Calculated properties

Na2MgSe2 in Ibam, +2.4% uniaxial strain along [001], other dimensions held / GGA-PBEsol / mean distance to the nearest neighbour: 2.693 Å / shortest distance from Se to its first shell of neighbours: 2.576 Å / longest distance from Se to its first shell of neighbours: 3.393 Å
SeTeZr, two-dimensional crystal, under an in-plane biaxial strain of +1% / GGA-PBE / mean distance to the nearest neighbour: 2.774 Å / height between the outermost atoms: 3.332 Å / shortest distance from Zr to its first shell of neighbours: 2.694 Å / longest distance from Zr to its first shell of neighbours: 2.935 Å